formula, space group, case, theory, result, experiment
monoclinic NaB₃O₅ (sodium triborate), No. 9, -, r²SCAN, theoretical direct band gap 5.87 eV, -
trigonal CuAlS₂ (copper aluminum disulfide), No. 156, -, HSE, theoretical direct band gap 2.79 eV, "CuAlS2 (chalcopyrite, I-42d): band gap 3.5 eV"
tetragonal Br₂Co₂Mn₃S₄, No. 115, -, r2SCAN+rVV10, theoretical direct band gap 1.40 eV, -
orthorhombic Cs₂HfS₃, No. 63, -, r2SCANh, theoretical direct band gap 3.01 eV; theoretical energy gap including spin-orbit interaction 3.01 eV; density ρ 4.45 g/cm³; energy relative to competing phases -82 meV atom⁻¹, -
Sr2BiFeO6, C2/m, -, r2SCAN+U, theoretical direct band gap 1.18 eV, -
KFeSiO4, P63, -, GGA-PBE, theoretical direct band gap 1.75 eV, -
orthorhombic AsCoO₄, No. 65, no spin, r2SCAN+U, theoretical direct band gap 0.72 eV, -
cubic AgCl₆Rb₂Sc, No. 225, -, HSE, theoretical direct band gap 4.82 eV, -
monoclinic Al₂Cl₄Li₂SSe, No. 5, -, HSE, theoretical direct band gap 5.48 eV, -
Ag3Au5S4, P1, -, HSE, theoretical direct band gap 0.93 eV, -
rhombohedral F₆FeTl, No. 148, -, r2SCAN+U, theoretical direct band gap 3.23 eV, -
cubic Cl₆TaTlXe, No. 216, -, HSE, theoretical direct band gap 3.58 eV, -
orthorhombic Ge₃N₄ (germanium nitride), No. 65, -, HSE, theoretical direct band gap 1.38 eV, -
orthorhombic NOI (nitrosyl iodide), No. 62, -, HSE, theoretical direct band gap 2.02 eV, -
tetragonal CaHI (calcium hydride iodide), No. 129, -, HSE, theoretical direct band gap 4.69 eV, -
monoclinic Na₂ZrCl₆ (sodium hexachlorozirconate), No. 14, -, HSE, theoretical direct band gap 4.95 eV, -